Relaxed structures from a DFT study of Ni on Zn's site in Zn2SnO4 (P4122)

They can include metastable forms and reference structures, such as a clean host or a free molecule. Learned potentials proposed many of the starting structures, and made any amorphous part.

A periodic cell (NiO64Sn16Zn31, charge +4), relaxed in r2SCAN with forces of up to 0.16 eV/Å left:
112
Lattice="6.133 6.133 -8.6148 6.133 -6.133 -8.6148 -6.133 6.133 -8.6148" pbc="T T T"
Zn 4.716 6.104 -23.698
O 6.08 4.583 -23.615
O 4.568 3.209 -21.621
O 4.59 6.069 -21.611
O 7.7 3.247 -21.46
Sn 3.07 4.698 -21.538
Zn 6.112 4.703 -21.532
Zn 4.57 7.678 -20.458
O 2.935 4.554 -19.467
O 6.206 4.585 -19.462
Sn 7.571 3.059 -19.379
O 2.924 1.568 -19.31
O 6.193 1.561 -19.317
O 9.069 1.58 -19.309
O 2.927 7.695 -19.305
Zn 4.576 4.573 -18.306
O 1.536 0.055 -17.292
O 7.702 0.052 -17.294
Sn 3.042 1.417 -17.252
O 1.555 2.903 -17.307
O 7.717 2.926 -17.309
O 1.562 6.182 -17.3
O 1.572 9.047 -17.316
O 10.72 0.063 -17.159
Zn 6.129 1.368 -17.232
Sn 9.196 1.43 -17.238
O 4.575 6.184 -17.172
Sn 3.068 7.562 -17.234
O 4.547 0.052 -17.145
O 4.519 2.897 -17.112
Zn 1.548 4.576 -16.163
Zn 1.548 10.693 -16.162
O 9.386 1.558 -15.152
O 3.211 7.698 -15.161
Zn 4.739 -0.027 -15.076
O 3.089 1.52 -15.067
O 6.04 1.547 -15.128
O 0.064 1.558 -15.068
Sn -1.456 3.096 -15.073
Sn 4.705 3.083 -15.066
Zn -1.398 6.144 -15.081
Zn 4.76 6.138 -15.085
O -0.051 7.693 -15.143
Sn -1.427 9.198 -15.082
O 3.201 -1.575 -14.994
O 6.068 -1.557 -15.016
O 9.353 -1.562 -14.998
O 3.196 4.536 -15.002
O -0.059 4.563 -15.011
O 6.079 4.572 -15.014
Ni 1.538 1.544 -14.001
Zn 7.687 1.552 -13.999
Zn 1.563 7.687 -14.015
O 4.574 -2.936 -13.013
O 4.567 -0.067 -12.986
O -1.568 3.197 -13.014
O 4.539 3.197 -13.01
O -1.553 6.062 -12.983
O 4.587 6.072 -12.996
O 7.708 -2.919 -12.85
Sn 3.098 -1.465 -12.931
Zn 6.143 -1.404 -12.923
O 7.697 -0.059 -12.865
O 1.578 0.06 -12.938
O 1.531 3.11 -12.93
Zn -0.013 4.747 -12.929
Sn 3.088 4.71 -12.947
Zn 6.145 4.741 -12.926
O 1.562 6.045 -12.877
O 7.705 3.202 -12.848
Zn 4.585 1.55 -11.84
Zn -1.555 7.684 -11.846
O 2.909 -1.536 -10.87
O 0.063 4.545 -10.864
O 2.912 4.517 -10.896
O -3.205 4.553 -10.854
Sn 7.574 -3.068 -10.777
O 6.193 -1.569 -10.833
Zn 7.527 -0.007 -10.77
Sn 1.43 3.041 -10.754
Sn 7.568 3.057 -10.772
O 6.19 4.564 -10.841
Zn 1.383 6.124 -10.774
O 6.201 -4.58 -10.721
Zn 1.405 -0.009 -10.728
O 0.067 1.535 -10.717
O 2.916 1.554 -10.697
O 6.193 1.55 -10.71
Zn 4.588 -1.554 -9.695
Zn -1.561 4.565 -9.701
Zn 4.582 4.567 -9.705
Zn 6.121 -4.74 -8.668
O 1.563 0.064 -8.672
O 1.574 2.925 -8.697
O 4.57 0.056 -8.558
Zn -0.002 1.393 -8.612
Sn 3.072 1.443 -8.612
Zn 6.136 1.387 -8.618
O 4.596 -3.231 -8.515
O -1.569 2.921 -8.542
O 4.561 2.929 -8.538
Zn 1.556 -1.553 -7.536
Zn 1.559 4.576 -7.533
O -0.047 1.567 -6.535
O 3.216 1.576 -6.544
Sn -1.435 3.058 -6.472
O 3.201 -1.564 -6.38
Zn 1.561 1.556 -5.391
Sn 3.065 -1.444 -4.306
O 1.571 -0.057 -4.252
Zn -1.546 1.551 -3.239
Zn 1.393 -0.014 -2.17

A periodic cell (NiO64Sn16Zn31, charge +4, atomic moments summing to 2 μB), relaxed in r2SCAN with forces of up to 0.18 eV/Å left:
112
Lattice="6.133 6.133 -8.6148 6.133 -6.133 -8.6148 -6.133 6.133 -8.6148" pbc="T T T"
Zn 4.725 6.12 -23.692
O 6.071 4.579 -23.618
O 4.561 3.202 -21.619
O 4.58 6.066 -21.6
O 7.696 3.243 -21.464
Sn 3.068 4.689 -21.537
Zn 6.124 4.724 -21.534
Zn 4.574 7.682 -20.456
O 2.925 4.561 -19.464
O 6.197 4.585 -19.464
Sn 7.572 3.069 -19.386
O 2.923 1.57 -19.298
O 6.196 1.562 -19.318
O 9.065 1.579 -19.303
O 2.922 7.698 -19.299
Zn 4.575 4.575 -18.311
O 1.547 0.058 -17.286
O 7.696 0.062 -17.293
O 1.558 2.921 -17.312
O 7.714 2.929 -17.312
O 1.551 6.192 -17.295
O 1.568 9.051 -17.31
O 10.716 0.062 -17.154
Sn 3.049 1.434 -17.226
Zn 6.128 1.391 -17.232
Sn 9.204 1.44 -17.229
O 4.577 6.187 -17.163
Sn 3.07 7.564 -17.228
O 4.558 0.061 -17.146
O 4.54 2.914 -17.131
Zn 1.553 4.575 -16.153
Zn 1.549 10.707 -16.148
O 3.205 7.702 -15.158
Zn 4.751 -0.018 -15.076
O 0.016 1.569 -15.064
O 3.129 1.59 -15.113
O 6.056 1.553 -15.136
O 9.373 1.559 -15.149
Sn -1.426 3.073 -15.063
Sn 4.697 3.07 -15.074
Zn -1.408 6.137 -15.072
Zn 4.74 6.138 -15.079
O -0.057 7.69 -15.15
Sn -1.439 9.204 -15.074
O 3.208 -1.567 -14.999
O 6.08 -1.568 -15.002
O 9.339 -1.571 -14.992
O -0.054 4.58 -15
O 3.207 4.561 -14.993
O 6.075 4.576 -15.005
Ni 1.557 1.56 -14.003
Zn 7.687 1.551 -14.001
Zn 1.556 7.691 -14.007
O 4.557 -2.92 -13.003
O 4.577 -0.054 -12.99
O -1.564 3.211 -12.996
O 4.565 3.212 -13.004
O -1.567 6.081 -12.987
O 4.576 6.076 -12.994
Sn 3.071 -1.425 -12.933
Zn 6.135 -1.411 -12.923
O 7.688 -0.062 -12.855
O 1.571 0.025 -12.932
O 1.592 3.127 -12.882
Sn 3.07 4.7 -12.928
Zn 6.138 4.74 -12.922
Zn -0.014 4.754 -12.92
O 1.554 6.06 -12.864
O 7.707 -2.925 -12.841
O 7.704 3.202 -12.844
Zn 4.576 1.557 -11.839
Zn -1.558 7.691 -11.836
O 2.913 -1.543 -10.865
O 2.916 4.542 -10.871
O 0.066 4.563 -10.855
Sn 7.566 -3.068 -10.773
O 6.189 -1.554 -10.839
Zn 7.536 -0.003 -10.768
Sn 1.437 3.051 -10.768
Sn 7.573 3.069 -10.773
O -3.205 4.561 -10.849
O 6.19 4.574 -10.843
Zn 1.397 6.131 -10.767
O 6.194 -4.575 -10.716
Zn 1.395 -0.003 -10.742
O 0.057 1.549 -10.701
O 2.924 1.561 -10.684
O 6.192 1.555 -10.694
Zn 4.581 -1.553 -9.694
Zn -1.554 4.578 -9.696
Zn 4.579 4.576 -9.698
O 1.56 0.063 -8.659
O 1.57 2.926 -8.697
Zn 6.126 -4.74 -8.642
O 4.579 0.064 -8.551
Zn 0.002 1.398 -8.613
Sn 3.064 1.444 -8.612
Zn 6.133 1.411 -8.616
O 4.587 -3.219 -8.514
O -1.569 2.923 -8.535
O 4.563 2.928 -8.534
Zn 1.558 -1.556 -7.528
Zn 1.558 4.576 -7.534
O -0.06 1.558 -6.529
O 3.212 1.57 -6.542
Sn -1.439 3.065 -6.46
O 3.213 -1.572 -6.378
Zn 1.555 1.555 -5.389
Sn 3.063 -1.44 -4.304
O 1.56 -0.062 -4.249
Zn -1.549 1.557 -3.233
Zn 1.397 0.001 -2.155

A periodic cell (NiO64Sn16Zn31, charge -2), relaxed in r2SCAN with forces of up to 0.30 eV/Å left:
112
Lattice="6.133 6.133 -8.6148 6.133 -6.133 -8.6148 -6.133 6.133 -8.6148" pbc="T T T"
Zn 4.751 6.142 -23.699
O 6.076 4.575 -23.629
O 4.56 3.198 -21.613
O 4.572 6.075 -21.597
O 7.712 3.198 -21.454
Sn 3.079 4.696 -21.538
Zn 6.148 4.774 -21.533
O 2.932 4.552 -19.468
Sn 7.562 3.061 -19.385
O 6.189 4.564 -19.432
O 2.928 1.569 -19.29
O 6.192 1.558 -19.326
O 9.054 1.568 -19.303
O 2.942 7.705 -19.306
Zn 4.578 4.562 -18.302
O 7.691 0.053 -17.283
O 1.578 2.931 -17.316
O 7.699 2.922 -17.314
O 1.569 6.183 -17.281
O 1.58 9.059 -17.306
O 4.567 0.045 -17.181
O 10.686 0.048 -17.184
Sn 3.062 1.426 -17.203
Zn 6.123 1.369 -17.227
Sn 9.19 1.428 -17.234
O 4.564 2.927 -17.154
O 4.566 6.184 -17.172
Zn 0.004 7.501 -17.23
Sn 3.067 7.561 -17.234
Zn 1.564 4.558 -16.137
Zn 7.679 4.56 -16.147
O -0.108 1.577 -15.22
O 3.221 1.557 -15.152
O 9.321 1.579 -15.164
O 3.208 7.705 -15.16
Zn 4.737 0.013 -15.07
O 6.09 1.558 -15.131
Sn 4.687 3.039 -15.071
Sn -1.441 3.074 -15.095
Zn -1.373 6.13 -15.068
Zn 4.746 6.113 -15.073
O -0.056 7.698 -15.132
Sn -1.424 9.204 -15.065
O 3.208 -1.587 -14.984
O 6.071 -1.564 -15.017
O 9.34 -1.58 -14.993
O -0.061 4.574 -15.022
O 3.209 4.557 -14.985
O 6.065 4.551 -15.015
Zn 7.691 1.552 -13.999
Zn 1.562 7.685 -13.996
Ni 1.405 1.502 -13.924
O 4.566 -2.937 -13.001
O 4.592 -0.069 -12.966
O -1.581 3.204 -13.016
O 4.572 3.208 -12.994
O -1.56 6.069 -12.973
O 4.565 6.066 -12.973
Sn 3.081 -1.434 -12.908
Zn 6.143 -1.38 -12.923
O 7.709 -0.064 -12.863
Sn -3.06 4.696 -12.923
Zn 0.013 4.735 -12.922
Sn 3.059 4.689 -12.907
Zn 6.13 4.746 -12.92
O 1.565 6.08 -12.861
O 7.718 -2.934 -12.837
O 1.598 -0.081 -12.789
O 1.581 3.221 -12.805
O 7.715 3.199 -12.834
Zn -1.524 1.564 -11.859
Zn 4.56 1.555 -11.851
Zn -1.559 7.684 -11.835
Zn 4.568 7.68 -11.84
O -3.204 4.545 -10.853
Sn 7.571 -3.075 -10.763
O 2.939 -1.601 -10.832
O 6.201 -1.569 -10.824
Zn 7.52 -0.005 -10.766
Sn 1.437 3.065 -10.763
Sn 7.569 3.053 -10.762
O 0.054 4.563 -10.813
O 2.935 4.564 -10.825
O 6.2 4.56 -10.821
Zn 1.377 6.122 -10.768
O 6.194 -4.575 -10.72
Zn 1.39 -0.008 -10.749
O 0.063 1.56 -10.687
O 2.936 1.576 -10.667
O 6.192 1.556 -10.712
Zn 4.58 -1.556 -9.696
Zn -1.559 4.57 -9.692
Zn 4.58 4.567 -9.693
O 1.569 0.053 -8.653
O 1.579 2.924 -8.685
O -4.57 6.18 -8.682
Zn 6.125 -4.762 -8.629
O 4.524 -3.194 -8.554
O 4.57 0.057 -8.553
Zn 0 1.367 -8.61
Sn 3.067 1.43 -8.605
O -1.577 2.921 -8.526
O 4.562 2.923 -8.521
Zn -4.568 4.586 -7.526
Zn 1.555 4.577 -7.532
O -0.062 1.554 -6.511
O 3.211 1.577 -6.535
Sn -1.43 3.064 -6.456
O 3.197 -1.57 -6.381
Zn 1.559 1.55 -5.383
O 1.567 -0.065 -4.251
Zn 1.389 -0.008 -2.15

A periodic cell (NiO64Sn16Zn31, charge -2, atomic moments summing to 1.9 μB), relaxed in r2SCAN with forces of up to 0.24 eV/Å left:
112
Lattice="6.133 6.133 -8.6148 6.133 -6.133 -8.6148 -6.133 6.133 -8.6148" pbc="T T T"
Zn 4.756 6.133 -23.683
O 6.076 4.569 -23.633
O 4.555 3.206 -21.62
O 4.559 6.076 -21.588
O 7.704 3.209 -21.456
Zn 6.126 4.762 -21.534
O 2.921 4.556 -19.464
Sn 7.566 3.066 -19.382
O 6.186 4.565 -19.439
O 2.926 1.575 -19.309
O 6.194 1.559 -19.328
O 9.063 1.575 -19.301
O 2.922 7.708 -19.299
Zn 4.571 4.574 -18.311
O 1.572 0.058 -17.281
O 7.707 0.053 -17.286
O 1.579 2.924 -17.307
O 7.715 2.929 -17.31
O 1.564 6.186 -17.285
O 1.572 9.058 -17.312
O 4.576 0.053 -17.184
O 10.709 0.057 -17.168
Zn 0.01 1.375 -17.216
Sn 3.078 1.434 -17.246
Zn 6.142 1.37 -17.232
Sn 9.206 1.434 -17.231
O 4.572 2.929 -17.159
O 4.564 6.187 -17.173
Sn 3.064 7.565 -17.227
Zn 1.561 4.571 -16.147
O 3.258 1.576 -15.184
O 9.342 1.573 -15.157
O 3.204 7.71 -15.157
Zn 4.764 0.007 -15.08
O -0.056 1.559 -15.102
O 6.094 1.567 -15.139
Sn -1.428 3.064 -15.069
Sn 4.724 3.075 -15.083
Zn -1.378 6.13 -15.077
Zn 4.751 6.135 -15.075
O -0.058 7.694 -15.134
Sn -1.431 9.197 -15.078
O 3.203 -1.567 -14.992
O 6.075 -1.561 -15.018
O 9.338 -1.577 -14.992
O -0.055 4.569 -15.018
O 3.211 4.555 -14.999
O 6.085 4.58 -15.018
Ni 1.577 1.551 -14.01
Zn 7.699 1.558 -14
Zn 1.558 7.692 -14
O 4.554 -2.922 -13.004
O 4.562 -0.05 -12.978
O -1.579 3.208 -12.998
O 4.562 3.204 -13.008
O -1.566 6.077 -12.978
O 4.563 6.076 -12.979
Sn 3.059 -1.426 -12.92
Zn 6.126 -1.37 -12.921
Sn 9.192 -1.436 -12.921
O 7.694 -0.056 -12.865
O 1.543 -0.048 -12.854
Sn 3.065 4.693 -12.927
Zn 0.001 4.759 -12.921
Zn 6.13 4.762 -12.92
O 1.568 6.076 -12.867
O 7.702 -2.928 -12.839
O 1.557 3.2 -12.84
O 7.705 3.207 -12.841
Zn -1.56 1.56 -11.844
Zn 4.571 1.563 -11.84
Zn -1.556 7.692 -11.844
O 2.924 -1.571 -10.851
O 2.925 4.552 -10.854
Sn 7.558 -3.07 -10.766
O 6.186 -1.564 -10.825
Zn 1.365 0 -10.766
Zn 7.508 -0.002 -10.767
Sn 1.425 3.063 -10.767
Sn 7.558 3.067 -10.769
O -3.211 4.559 -10.848
O 0.057 4.571 -10.824
O 6.186 4.571 -10.825
Zn 1.384 6.13 -10.77
O 6.187 -4.571 -10.708
O 0.047 1.563 -10.704
O 2.921 1.573 -10.689
O 6.187 1.561 -10.709
Zn 4.57 -1.564 -9.695
Zn -1.56 4.57 -9.698
Zn 4.569 4.576 -9.695
O 1.564 0.055 -8.669
O 1.572 2.926 -8.695
O 4.564 0.052 -8.56
Zn -0.003 1.372 -8.613
Sn 3.065 1.432 -8.616
Zn 6.13 1.369 -8.614
O 4.569 -3.209 -8.527
O -1.578 2.928 -8.532
O 4.557 2.926 -8.535
Zn 1.566 -1.559 -7.535
Zn -4.574 4.574 -7.536
Zn 1.559 4.572 -7.535
O -0.059 1.565 -6.519
O 3.205 1.573 -6.544
Sn -1.433 3.068 -6.46
O 3.209 -1.577 -6.376
Zn 1.558 1.56 -5.388
Sn 3.062 -1.429 -4.304
O 1.563 -0.052 -4.25
Zn -1.56 1.559 -3.23
Zn 1.374 0.001 -2.15

A periodic cell (NiO64Sn16Zn31, charge -1, atomic moments summing to 1.2 μB), relaxed in r2SCAN with forces of up to 0.41 eV/Å left:
112
Lattice="6.133 6.133 -8.6148 6.133 -6.133 -8.6148 -6.133 6.133 -8.6148" pbc="T T T"
Zn 4.75 6.124 -23.694
O 4.546 3.2 -21.621
O 4.562 6.075 -21.592
O 7.705 3.207 -21.459
Zn 6.129 4.763 -21.544
O 2.924 4.554 -19.468
Sn 7.559 3.073 -19.387
O 6.189 4.577 -19.446
O 2.921 1.576 -19.302
O 6.185 1.572 -19.328
O 9.058 1.585 -19.301
O 2.928 7.71 -19.303
Zn 4.574 4.571 -18.312
O 7.697 0.062 -17.28
O 1.578 2.927 -17.315
O 7.707 2.928 -17.315
O 1.567 6.188 -17.287
O 1.576 9.06 -17.313
O 4.568 0.054 -17.183
O 10.695 0.056 -17.177
Zn 0.005 1.361 -17.231
Sn 3.06 1.422 -17.227
Zn 6.129 1.376 -17.229
Sn 9.2 1.435 -17.23
O 4.563 6.186 -17.178
Sn 3.066 7.564 -17.233
O 4.551 2.924 -17.147
Zn 1.561 4.573 -16.153
Zn 7.688 4.572 -16.149
O 3.184 1.553 -15.167
O 9.343 1.575 -15.158
O 3.207 7.706 -15.162
Zn 4.745 -0.002 -15.082
O -0.045 1.532 -15.147
O 6.067 1.562 -15.13
Sn -1.418 3.053 -15.078
Sn 4.683 3.057 -15.072
Zn -1.378 6.126 -15.077
Zn 4.749 6.124 -15.08
O -0.06 7.691 -15.135
Sn -1.433 9.192 -15.078
O 6.072 -1.564 -15.023
O 9.339 -1.58 -14.993
O -0.052 4.561 -15.016
O 3.197 4.556 -14.981
O 6.065 4.559 -15.024
O -0.063 10.692 -15.021
Ni 1.54 1.589 -13.98
Zn 7.69 1.558 -14.006
Zn 1.558 7.696 -14.007
O 4.551 -2.925 -13.008
O 4.563 -0.054 -12.979
O -1.568 3.203 -13.007
O 4.549 3.208 -12.999
O -1.57 6.076 -12.98
O 4.567 6.082 -12.976
Sn 3.058 -1.426 -12.936
Zn 6.128 -1.37 -12.926
Sn 9.196 -1.432 -12.923
O 1.555 -0.057 -12.891
O 7.697 -0.055 -12.87
Sn 3.061 4.712 -12.903
Zn 0.002 4.768 -12.916
Zn 6.129 4.757 -12.927
O 1.564 6.094 -12.863
O 7.702 -2.926 -12.841
O 1.571 3.248 -12.805
O 7.709 3.202 -12.842
Zn -1.553 1.558 -11.841
Zn 4.566 1.558 -11.841
Zn -1.564 7.688 -11.843
O 2.922 -1.569 -10.863
O -3.208 4.554 -10.86
Sn 7.557 -3.065 -10.768
O 6.187 -1.562 -10.827
Zn 1.381 0.01 -10.786
Zn 7.507 0.001 -10.772
Sn 1.432 3.092 -10.76
Sn 7.561 3.065 -10.77
O 0.05 4.582 -10.816
O 2.932 4.578 -10.83
O 6.191 4.567 -10.829
Zn 1.372 6.142 -10.766
O 6.189 -4.57 -10.711
O 0.065 1.578 -10.711
O 2.919 1.589 -10.682
O 6.188 1.564 -10.713
Zn 4.568 -1.561 -9.7
Zn -1.567 4.573 -9.696
Zn 4.581 4.574 -9.691
O 1.566 0.052 -8.676
O 1.577 2.926 -8.69
O -4.567 6.177 -8.684
O 4.568 0.051 -8.562
Zn -0.001 1.364 -8.617
Sn 3.069 1.424 -8.613
Zn 6.133 1.369 -8.616
O 4.559 -3.206 -8.533
O -1.574 2.923 -8.537
O 4.554 2.923 -8.534
Zn -4.576 4.577 -7.533
Zn 1.558 4.579 -7.533
O -0.06 1.557 -6.519
O 3.205 1.571 -6.545
Sn -1.429 3.062 -6.464
O 3.211 -1.589 -6.384
O -2.926 4.547 -6.387
Zn 1.557 1.557 -5.389
Sn 3.066 -1.438 -4.317
O 1.564 -0.061 -4.261
Zn -1.56 1.565 -3.227
Zn 1.378 -0.002 -2.163

A periodic cell (NiO64Sn16Zn31, charge +1, atomic moments summing to 2.9 μB), relaxed in r2SCAN with forces of up to 0.16 eV/Å left:
112
Lattice="6.133 6.133 -8.6148 6.133 -6.133 -8.6148 -6.133 6.133 -8.6148" pbc="T T T"
Zn 4.736 6.113 -23.692
O 6.072 4.571 -23.628
O 4.557 3.205 -21.62
O 4.569 6.072 -21.596
O 7.703 3.236 -21.456
Zn 6.118 4.741 -21.534
Zn 4.566 7.687 -20.456
O 2.929 4.556 -19.465
Sn 7.569 3.065 -19.382
O 6.2 4.575 -19.449
O 2.924 1.579 -19.295
O 6.196 1.566 -19.326
O 9.067 1.585 -19.299
O 2.925 7.711 -19.299
Zn 4.571 4.578 -18.307
O 1.553 0.063 -17.273
O 7.705 0.06 -17.283
O 1.563 2.922 -17.31
O 7.719 2.929 -17.313
O 1.569 6.193 -17.284
O 1.576 9.059 -17.315
O 4.551 0.064 -17.159
O 10.707 0.065 -17.166
Sn 3.051 1.433 -17.234
Zn 6.129 1.371 -17.231
Sn 9.202 1.438 -17.229
O 4.565 6.19 -17.176
Zn 0 7.505 -17.228
Sn 3.067 7.57 -17.23
O 4.536 2.916 -17.125
Zn 1.558 4.582 -16.156
Zn 1.552 10.699 -16.154
O 9.369 1.568 -15.154
O 3.207 7.713 -15.159
Zn 4.766 -0.017 -15.078
O 0.01 1.563 -15.061
O 3.13 1.59 -15.116
O 6.054 1.562 -15.129
Sn -1.435 3.076 -15.066
Sn 4.704 3.078 -15.067
Zn -1.381 6.139 -15.072
Zn 4.761 6.138 -15.078
O -0.056 7.699 -15.126
Sn -1.434 9.196 -15.077
O 3.205 -1.57 -14.995
O 6.076 -1.569 -15.02
O 9.341 -1.577 -14.991
O -0.054 4.562 -15.012
O 3.203 4.551 -14.994
O 6.077 4.569 -15.02
Ni 1.558 1.559 -14.002
Zn 7.69 1.559 -13.999
Zn 1.563 7.69 -14.005
O 4.553 -2.924 -13.007
O 4.558 -0.051 -12.983
O -1.57 3.207 -13.004
O 4.552 3.202 -13.005
O -1.569 6.076 -12.972
O 4.566 6.077 -12.978
Sn 3.076 -1.436 -12.933
Zn 6.137 -1.372 -12.922
Sn 9.196 -1.438 -12.921
O 7.703 -0.055 -12.873
O 1.57 0.015 -12.936
O 1.593 3.124 -12.878
Sn 3.077 4.7 -12.932
Zn -0.009 4.771 -12.92
Zn 6.137 4.767 -12.922
O 1.569 6.057 -12.87
O 7.709 -2.924 -12.84
O 7.712 3.205 -12.841
Zn 4.579 1.559 -11.836
Zn -1.563 7.692 -11.84
O 2.913 -1.548 -10.869
O 2.917 4.534 -10.873
Sn 7.567 -3.063 -10.775
O 6.188 -1.565 -10.825
Zn 7.511 0.002 -10.769
Sn 1.43 3.049 -10.763
Sn 7.565 3.069 -10.77
O -3.206 4.56 -10.85
O 0.066 4.554 -10.841
O 6.19 4.569 -10.826
Zn 1.381 6.128 -10.766
O 6.196 -4.566 -10.72
Zn 1.381 -0.005 -10.737
O 0.062 1.551 -10.723
O 2.921 1.562 -10.685
O 6.193 1.566 -10.712
Zn 4.578 -1.553 -9.693
Zn -1.559 4.574 -9.695
Zn 4.578 4.571 -9.696
O 1.571 0.061 -8.658
O 1.577 2.927 -8.701
Zn 6.126 -4.754 -8.643
O 4.563 0.056 -8.557
Zn -0.001 1.374 -8.612
Sn 3.068 1.44 -8.607
O 4.584 -3.218 -8.514
O -1.573 2.929 -8.532
O 4.556 2.93 -8.532
Zn 1.563 -1.555 -7.53
Zn 1.56 4.57 -7.534
O -0.058 1.567 -6.517
O 3.208 1.577 -6.542
Sn -1.43 3.065 -6.463
O 3.209 -1.58 -6.373
Zn 1.559 1.56 -5.387
Sn 3.063 -1.432 -4.303
O 1.569 -0.056 -4.255
Zn -1.55 1.56 -3.236
Zn 1.379 -0.001 -2.159
